gas-phase reaction HfI4 + Si(NH2)(OSiH3)3 → Hf(NH2)I3 + SiI(OSiH3)3, second reactant: a molecular model of an amino group on oxide; surface modeled: silicon oxynitride
functional: ωB97M-V//ωB97X-D3(BJ)
remark: not checked against measurements; the saddle lies below the separated products; another of the model's groups binds in the highest saddle, which may lie too low
enthalpy of activation at 298 K (singlet pathway, from separated reactants): 10.8 kJ mol⁻¹

substrate-free HfO2 film with a thickness of 6 cation layers, cut parallel to the (101) plane of the polar Pca21 crystal, polarization along the c axis, (1×2) surface cell, 1 O²⁻ added to the positive side and 1 removed from the negative side per 73 Å²
functional: HSE06 on r²SCAN+rVV10 geometries
remark: this method missed its lab check; the k-mesh can miss a band edge
ionisation potential from the bulk valence band maximum at the positively polarised face: 7.74 eV
bulk-based ionization potential (IP) of the negative polar face: 7.43 eV

amorphous Ta2O5 surface bearing 4.7 OH groups per nm², reaction O-[C3H9Si]* + HfCl4 → O-HfCl3* + [C3H9Si]Cl at a full inhibitor layer of (dimethylamino)trimethylsilane (bound by SiMe3(NMe2) + H* → SiC3H9* + C2H7N; 3.9 per nm²), A = 1.27 nm² per cell
functional: optB88-vdW//r²SCAN+rVV10
remark: not checked against measurements; a higher saddle may lie on the way; one patch of a glass that a learned potential made; the slab has a lower form
apparent barrier (transition state vs. separated reactants): 1.91 eV
E_a from the adsorbed state: 2.51 eV

the Σ19 (116)[1-10] symmetric tilt grain boundary in CsCl-type NiAl
functional: LAK + Landauer transport
remark: the same calculation in r2SCAN missed its lab check on pure metals' clean boundaries
specific resistance: 0.565 fΩ m²
mean electron reflectance: 35.8 %
Landauer conductance per unit area: 0.6332 ×10¹⁵ S/m²

amorphous In-Ga oxide (In:Ga = 1:1), In atom (bonded to 6 O; 3.92 Å from the defect) at interstitial H (charge -1; as H on metal; nearest metals In at 1.8 Å, Ga at 2.1 Å, In at 2.3 Å, Ga at 3.3 Å and In at 3.4 Å)
functional: LAK on r²SCAN geometries
remark: such values missed their lab check, which had only other elements; a learned potential made the glass; usually not the lowest form at this charge
C_Q(¹¹⁵In): -222 MHz

a-SiOₓ (x = 1.5, Si44O66 model), reaction Si-O + H2O → Si-OH + H-O of one molecule with one Si-O bond, at one 1.65 Å bond picked for a low transition state, with the attacked Si bonded to 3 O and 1 Si, and the leaving O to 2 Si at an angle of 121° to the bond, at the transition state
functional: r²SCAN+rVV10
remark: the glass is a bond-switching model; the highest of 2 saddles
imaginary frequency (rest of the glass fixed): 612 1/cm
leaving-group distance d(Si–O_lg) at the attacked Si: 1.85 angstrom
d(Si–O) between the attacked atom and the O from the molecule: 1.84 angstrom
distance d(O–H) between the molecule's O and the H being transferred: 1.42 angstrom
distance between the leaving O and the transferred H: 1.08 angstrom

clean molybdenum (110) surface, reaction MoO2Cl2 → MoOCl2* + O* at a full inhibitor layer of butanal (bound by butanal → C4H7O* + ½ H2; 5.9 per nm²), less one molecule per cell,, A = 1.54 nm² per cell
functional: r²SCAN+rVV10
remark: not checked against measurements; a higher saddle may lie on the way; the inhibitors move aside, over an unknown barrier
apparent barrier (transition state vs. separated reactants): -2.62 eV
increase in TS energy caused by the inhibitor, relative to the uninhibited surface, each at its best site: 2.55 eV

hydrolysis of the Si–H bond of the silicon cluster model Si(SiH3)F2-H in water, +3 explicit H2O, pure H2O, associative
functional: DLPNO-CCSD(T)/CBS//B3LYP-D4 plus ωB97M-V/SMD solvation
remark: this method missed its lab check
maximum Gibbs energy rise from the reactants or any minimum to a later transition state at 25 °C: 74.6 kJ mol⁻¹
base-10 logarithm of the per-bond Eyring rate (s⁻¹) in neat water at 25 °C: -0.3

gas-phase dissociation GeH2(vinyl) → GeH2 + C2H3
functional: B2GP-PLYP-D3(BJ)//ωB97X-D3(BJ)
remark: not checked against measurements
D_0: 2.61 eV

rhodium (Fm-3m), isolated [111] wire in vacuum, 0.43 nm in diameter,, competing magnetic solution, moments as large as 1.38 μB adding up to 9.28 μB over the 7-atom periodic cell
functional: RPBE on rescaled r²SCAN geometries
remark: functionals differ widely on its moments
E − E_ref per 7-atom cell (ref. = spin state with local moments up to 1.29 μB and a summed moment of 8.6 μB): -0.006 eV

amorphous In2O3, In atom (bonded to 5 O; 3.16 Å from the defect) at an O vacancy (charge +2; the missing O was bonded to 3 In; nearest metals In at 2.5 Å, In at 2.9 Å, In at 3.2 Å, In at 3.6 Å and In at 3.8 Å)
functional: LAK on r²SCAN geometries
remark: such values missed their lab check, which had only other elements; a learned potential made the glass; includes a lasting rearrangement of the glass; the sign means little, as η is near 1
C_Q(¹¹⁵In): 327 MHz

amorphous Si3N4 with 4.3 NH2 and 4.3 NH per nm², reaction Ru(chd)(CO)3 → Ru(chd)(CO)2* + CO (Ru(chd)(CO)3 = tricarbonyl(1,3-cyclohexadiene)ruthenium), 1.16 nm² cell
functional: HSE06-D3(BJ)//r²SCAN+rVV10
remark: not checked against measurements; its edge-sharing tetrahedra may be unusually reactive; one patch of a glass that a learned potential made; the slab has a lower form
ΔE_r for forming the adsorbed products from the non-interacting reactants: 0.08 eV
ΔE_rxn (separated reactants → separated products): 0.29 eV
reaction energy for desorption of the gaseous product: 0.21 eV

C (Fd-3m), O on C's site, charge -2, atom: C with 1 O at 1.37 Å and 3 C at 1.51 to 1.59 Å, 1.4 Å from the defect
functional: r²SCAN ΔSCF
remark: such values missed their lab check
C 1s XPS chemical shift relative to the defect-free host: -0.22 eV
initial-state C 1s binding-energy shift with respect to the pristine crystal: -0.22 eV
ΔE_B(C 1s) due to final-state effects (vs. the pristine host): 0.00 eV

three-coordinated Si defect (2 × N, 1 × O neighbors) near the interface of Si(001) with Si2N2O, 3.4 Å into the amorphous Si2N2O from interface 2, total charge +1, reaction: Si-H + H on an anion → bare Si + H2
functional: HISS
remark: one path at one site in one model; the bonds that change differ from those named; not checked against measurements
transition-state energy relative to the isolated neutral dangling bond, gas-phase H2 and a hole at the Si valence-band maximum: -0.37 eV
ΔE of the final state (reference: dangling bond alone at q = 0, free H2, one hole at the Si VBM): -1.30 eV

second transition state in the aqueous cleavage of the Ga-N bond of Ga(OH)2(H2O)-NHGa(OH)2(H2O) (a cluster model of GaN) by NH2OH (by its O), 3 further explicit waters, etchant at 1 mol/L, a path on which the metal first binds the new group; at this point: Ga-N breaks
functional: B3LYP-D4/C-PCM
Ga–N distance to the leaving group: 2.668 angstrom
absolute value of the imaginary frequency: 121 1/cm

Re_W in free-standing monolayer 2H-WSe2 under 2% biaxial compressive strain
functional: r²SCAN+rVV10
most stable charge state for E_F at midgap: 1 e